Simulation summary

According to B2GP-PLYP-D3(BJ)//ωB97X-D3(BJ), the gas-phase dissociative electron attachment e⁻ + SePhCl → SeCl + Ph⁻ (remark: not checked against measurements) has a thermochemical onset at 0 K of 2.10 eV.
At the PBE0-D3(BJ)//ωB97X-D3(BJ) level, the gas-phase dissociative electron attachment e⁻ + BMe2(OPh) → BMe2⁻ + OPh (remark: not checked against measurements) shows a thermochemical onset at 0 K of 4.97 eV.